Computed values

When the As_Ga–Be_Ga pair in zinc-blende GaAs (charge 0, spin 1/2, about Cs symmetry, nucleus: As with 1 Be at 2.29 Å, 2 Ga at 2.47 Å and 1 As at 2.54 Å, 4.31 Å from the atom with the most spin) is calculated with PBEsol on HSE06 geometries (remark: the isotropic part lacks core polarization; in a test radical the isotropic part was over 25% off the all-electron value), the ⁷⁵As isotropic hyperfine coupling constant a_iso is 84.5 MHz and the ⁷⁵As anisotropic HFCC (A∥ − A_iso)/2 is 52.7 MHz.
When the As_Ge–N_O pair in argutite (GeO2) (charge +1, spin 1/2, about Cs symmetry, nucleus: As with 5 O at 1.81 to 1.86 Å and 1 N at 1.88 Å, part of the defect, 1.88 Å from the atom with the most spin) is calculated with DD-PBE0 on HSE06 geometries (remark: the isotropic part lacks core polarization), the ⁷⁵As isotropic hyperfine coupling constant a_iso is -103 MHz and the ⁷⁵As anisotropic HFCC (A∥ − A_iso)/2 is -4.20 MHz.
We ran PBEsol on HSE06 geometries on the As_Si–Be_Si pair in 4H-SiC (P63mc) (4H polytype, charge 0, spin 1/2, on the hexagonal site of Si and the quasi-cubic site of Si, about C1 symmetry, nucleus: As with 4 C at 1.89 to 1.94 Å, part of the defect, 4.51 Å from the atom with the most spin) (remark: the isotropic part lacks core polarization; in a test radical the isotropic part was over 25% off the all-electron value) and found that its ⁷⁵As isotropic hyperfine coupling constant a_iso is 0.40 MHz and its ⁷⁵As anisotropic HFCC (A∥ − A_iso)/2 is 1.22 MHz.